Simulation summary

formula  space group  system  functional  result
Hg3MgS2Se2  R3m, rhombohedral  +2% biaxial strain in the (0001) plane  MS-B86bl  volume 28.1 Å3/atom
SnNiAg2  P4/nmm, tetragonal  -  vdW-DF-C09  mean density of states in a window of roughly ±0.2 eV centred on EF 0.456 states/eV per atom